Simulation summary

compound  system  functional  remark  result
Si-N bond breaking by acid hydrolysis (H3O⁺ in water, Si3N4 cluster model Si(NH2)3-N(SiH3)2)  3 extra explicit H2O, [etchant] = 1 M, associative pathway  ωB97M-V/C-PCM//B3LYP-D4  this method missed its lab check; probably overstates the barrier, as another protonated group would leave first; ωB97M-V's Si-N barriers are far below those from measured etch rates  Gibbs energy barrier at 25 °C (largest rise from the reactants or any minimum reached first) 83.0 kJ/mol; log10 of the Eyring rate per bond in s⁻¹ (25 °C, 1 mol/L of etchant) -1.7
Sn–O bond scission in Sn(OH)2F-OSn(OH)3, a molecular model of SnO2, via acidic hydrolysis with H3O⁺ in water  hydrolytic pathway, 1 M etchant, 3 added explicit waters  ωB97M-V/C-PCM//B3LYP-D4  this method missed its lab check; the metal has fewer neighbors than in many solids, so may react far more easily than its film; the metal may hold too few waters; ωB97M-V's barriers on metals are below measured ones; forms with a further bridge, which can be much lower, were left out  Gibbs energy barrier at 25 °C (largest rise from the reactants or any minimum reached first) 49.4 kJ/mol; log10 of the Eyring rate per bond in s⁻¹ (25 °C, 1 mol/L of etchant) 4.1
the aqueous cleavage of the Si-Cl bond of Si(OSiH3)3-Cl (a cluster model of SiO2 with leftover Cl) by water  3 further explicit waters, in pure water, direct path with no adduct  r2SCAN-D4/SMD//B3LYP-D4  this method missed its lab check  Gibbs energy barrier at 25 °C (largest rise from the reactants or any minimum reached first) 48.0 kJ/mol; log10 of the Eyring rate per bond in s⁻¹ (25 °C, in pure water) 4.4
reaction of HCl with Ga(OH)2(H2O)–PH2 (model compound for GaP) that cleaves the Ga–P linkage in aqueous solution  3 more waters included explicitly, 1 mol dm⁻³ etchant with its components already associated, metal first takes up the new ligand  ωB97M-V/C-PCM//B3LYP-D4  this method missed its lab check; the metal has fewer neighbors than in many solids, so may react far more easily than its film; the metal may hold too few waters; ωB97M-V's barriers on metals are below measured ones  Gibbs energy barrier at 25 °C (largest rise from the reactants or any minimum reached first) 72.7 kJ/mol; log10 of the Eyring rate per bond in s⁻¹ (25 °C, 1 mol/L of preassociated etchant) 0.1
the aqueous oxidation of the Si-H bond of Si(OH)F2-H by HO2⁻  3 further explicit waters, etchant at 1 mol/L, multistep oxidation  PBE0-D3(BJ)/SMD//B3LYP-D4  this method missed its lab check  Gibbs energy barrier at 25 °C (largest rise from the reactants or any minimum reached first, even off the path) 68.5 kJ/mol; log10 of the Eyring rate per bond in s⁻¹ (25 °C, 1 mol/L of etchant) 0.8
hydrolytic cleavage of the Si-O bond in aqueous Si(CH3)2F-OSiH3 (a cluster representing a low-k OSG dielectric)  associative pathway in pure water, 3 extra explicit H2O  ωB97M-V/SMD//B3LYP-D4  this method missed its lab check; a lower path may exist  Gibbs energy barrier at 25 °C (largest rise from the reactants or any minimum reached first) 107.2 kJ/mol; log10 of the Eyring rate per bond in s⁻¹ (25 °C, in pure water) -6.0
reaction of H3PO4 with Si(CH3)(NH2)2–NHSiH3 (model compound for SiCN) that cleaves the Si–N linkage in aqueous solution  explicit solvation by 3 further H2O, 1 mol dm⁻³ etchant, associative mechanism as an alternative to the lowest route found  ωB97M-V/C-PCM//B3LYP-D4  this method missed its lab check; ωB97M-V's Si-N barriers are far below those from measured etch rates  Gibbs energy barrier at 25 °C (largest rise from the reactants or any minimum reached first) 74.4 kJ/mol
the aqueous cleavage of the Ge-H bond of GeH(GeH3)2-H (a cluster model of germanium) by OH⁻  3 further explicit waters, etchant at 1 mol/L, direct path with no adduct  DLPNO-CCSD(T)/CBS//B3LYP-D4 plus ωB97M-V/SMD solvation  this method missed its lab check; rough, as its top isn't a saddle; ωB97M-V's barriers for Ge and SiGe are far above those from measured etch rates  Gibbs energy barrier at 25 °C (largest rise from the reactants or any minimum reached first) 135.6 kJ/mol; log10 of the Eyring rate per bond in s⁻¹ (25 °C, 1 mol/L of etchant) -11.0
the aqueous cleavage of the Si-O bond of Si(OH)3-OGe(OH)3 (a cluster model of SiGe's oxide) by F⁻  3 further explicit waters, etchant at 1 mol/L, associative path  PBE0-D3(BJ)/SMD//B3LYP-D4  this method missed its lab check  Gibbs energy barrier at 25 °C (largest rise from the reactants or any minimum reached first) 52.7 kJ/mol; log10 of the Eyring rate per bond in s⁻¹ (25 °C, 1 mol/L of etchant) 3.6
solution-phase oxidation by HO2⁻ of the Si–Ge linkage in SiH(OH)2–GeH3 (a cluster mimicking SiGe, with water as solvent)  extra explicit H2O: 3, etchant: 1 mol/L, path: alternative to lowest found, mechanism: multistep oxidation  LC-ωPBE-D3(BJ)/SMD//B3LYP-D4  this method missed its lab check; ωB97M-V's barriers for Ge and SiGe are far above those from measured etch rates  Gibbs energy barrier at 25 °C (largest rise from the reactants or any minimum reached first) 58.9 kJ/mol
aqueous scission of the silicon–oxygen bond in Si(OSiH3)2(OH)-OH (a molecular model for SiO2) by HF in the presence of H3O⁺  3 extra explicit H2O, [preassociated etchant] = 1 M, associative alternative to the lowest-energy path found  LC-ωPBE-D3(BJ)/SMD//B3LYP-D4  this method missed its lab check  Gibbs energy barrier at 25 °C (largest rise from the reactants or any minimum reached first) 74.6 kJ/mol
aqueous scission of the silicon–oxygen bond in Si(OSiH3)2(OCH3)-OSiH3 (a molecular model for SiO2) by HF in the presence of H3O⁺  3 extra explicit H2O, [preassociated etchant] = 1 M, associative alternative to the lowest-energy path found  r2SCAN-D4/SMD//B3LYP-D4  this method missed its lab check  Gibbs energy barrier at 25 °C (largest rise from the reactants or any minimum reached first) 61.8 kJ/mol
the aqueous oxidation of the Si-Si bond of SiH2(SiH3)-SiH3 (a cluster model of silicon) by H2O2 with NH3  3 further explicit waters, etchant at 1 mol/L, its parts already together, multistep oxidation  r2SCAN-D4/SMD//B3LYP-D4  this method missed its lab check  Gibbs energy barrier at 25 °C (largest rise from the reactants or any minimum reached first) 57.8 kJ/mol; log10 of the Eyring rate per bond in s⁻¹ (25 °C, 1 mol/L of preassociated etchant) 2.7
the aqueous oxidation of the Si-Si bond of SiH(SiH3)F-SiH3 (a cluster model of silicon) by HO2⁻  3 further explicit waters, etchant at 1 mol/L, an alternative to the lowest path found, multistep oxidation  r2SCAN-D4/SMD//B3LYP-D4  this method missed its lab check; rough, as a constrained structure stands in for a saddle  Gibbs energy barrier at 25 °C (largest rise from the reactants or any minimum reached first) 42.8 kJ/mol
oxidation of the Ge–Si bond in SiGe (modeled by the cluster GeH2(SiH3)-SiH3) by H2O2 combined with NH3 in aqueous solution  3 additional explicit water molecules, 1 M preassociated etchant, stepwise oxidation  r2SCAN-D4/SMD//B3LYP-D4  this method missed its lab check; the vibrations don't confirm a saddle; ωB97M-V's barriers for Ge and SiGe are far above those from measured etch rates  Gibbs energy barrier at 25 °C (largest rise from the reactants or any minimum reached first) 76.4 kJ/mol; log10 of the Eyring rate per bond in s⁻¹ (25 °C, 1 mol/L of preassociated etchant) -0.6
the aqueous cleavage of the Si-O bond of Si(OH)3-OSiH3 (a cluster model of SiO2) by water (helped by H2PO4⁻)  3 further explicit waters, etchant at 1 mol/L, associative path  r2SCAN-D4/SMD//B3LYP-D4  this method missed its lab check  Gibbs energy barrier at 25 °C (largest rise from the reactants or any minimum reached first) 48.7 kJ/mol; log10 of the Eyring rate per bond in s⁻¹ (25 °C, 1 mol/L of etchant) 4.3
the aqueous cleavage of the Si-O bond of SiF3-OPO(OH)2 (a cluster model of phosphosilicate glass) by OH⁻  3 further explicit waters, etchant at 1 mol/L, an alternative to the lowest path found, associative path  ωB97M-V/SMD//B3LYP-D4  this method missed its lab check  Gibbs energy barrier at 25 °C (largest rise from the reactants or any minimum reached first) 28.3 kJ/mol
aqueous cleavage of the Si-Br bond of Si(SiH3)3-Br (a cluster model of silicon after a halogen's etch) by water (helped by NH4⁺)  3 extra explicit H2O, [etchant] = 1 M, associative pathway  r2SCAN-D4/SMD//B3LYP-D4  this method missed its lab check  Gibbs energy barrier at 25 °C (largest rise from the reactants or any minimum reached first) 39.0 kJ/mol; log10 of the Eyring rate per bond in s⁻¹ (25 °C, 1 mol/L of etchant) 6.0
hydrolysis of the Ge-Ge bond in Ge(GeH3)2F-GeH3 (a cluster model of germanium) in aqueous solution  direct mechanism in pure water, no adduct, 3 extra explicit H2O  ωB97M-V/SMD//B3LYP-D4  this method missed its lab check; a lower path may exist; ωB97M-V's barriers for Ge and SiGe are far above those from measured etch rates  Gibbs energy barrier at 25 °C (largest rise from the reactants or any minimum reached first) 151.5 kJ/mol; log10 of the Eyring rate per bond in s⁻¹ (25 °C, in pure water) -13.7
Br2 oxidation of the Si–H bond of the Si model cluster SiH(SiH3)2–H in water  concerted oxidation with 3 additional explicit waters, etchant concentration 1 mol L⁻¹  ωB97M-V/C-PCM//B3LYP-D4  this method missed its lab check; rough, as its top isn't a saddle  Gibbs energy barrier at 25 °C (largest rise from the reactants or any minimum reached first) 47.9 kJ/mol; log10 of the Eyring rate per bond in s⁻¹ (25 °C, 1 mol/L of etchant) 4.4
aqueous cleavage of the Si-N bond of Si(OSi(OH)3)(OH)2-NHSiH3 (a cluster model of nitride with silica on it) by water  associative pathway in pure water, 3 extra explicit H2O  r2SCAN-D4/SMD//B3LYP-D4  this method missed its lab check; ωB97M-V's Si-N barriers are far below those from measured etch rates  Gibbs energy barrier at 25 °C (largest rise from the reactants or any minimum reached first) 69.9 kJ/mol; log10 of the Eyring rate per bond in s⁻¹ (25 °C, in pure water) 0.5
Si-O bond cleavage in Si(CH3)3-OSi(CH3)3 by OH⁻ in aqueous solution  3 extra explicit H2O, [etchant] = 1 M, associative pathway  LC-ωPBE-D3(BJ)/SMD//B3LYP-D4  this method missed its lab check  Gibbs energy barrier at 25 °C (largest rise from the reactants or any minimum reached first) 93.4 kJ/mol; log10 of the Eyring rate per bond in s⁻¹ (25 °C, 1 mol/L of etchant) -3.6
the aqueous cleavage of the Ge-N bond of Ge(OH)3-NHGe(OH)3 (a cluster model of the oxidised surface of a nitride of Ge) by HF2⁻  3 further explicit waters, etchant at 1 mol/L, an alternative to the lowest path found, associative path  ωB97M-V/SMD//B3LYP-D4  this method missed its lab check  Gibbs energy barrier at 25 °C (largest rise from the reactants or any minimum reached first) 28.3 kJ/mol
wet-etch step in which aqueous H2O2 breaks the Hf-O bond of the HfO2 cluster model Hf(OH)2F-OHf(OH)3 while keeping its own O-O bond  with 3 extra explicit water molecules and 1 M etchant, route where the new group first attaches to the metal  ωB97M-V/SMD//B3LYP-D4  this method missed its lab check; the metal has fewer neighbors than in many solids, so may react far more easily than its film; the metal may hold too few waters; ωB97M-V's barriers on metals are below measured ones; forms with a further bridge, which can be much lower, were left out  Gibbs energy barrier at 25 °C (largest rise from the reactants or any minimum reached first) 57.6 kJ/mol; log10 of the Eyring rate per bond in s⁻¹ (25 °C, 1 mol/L of etchant) 2.7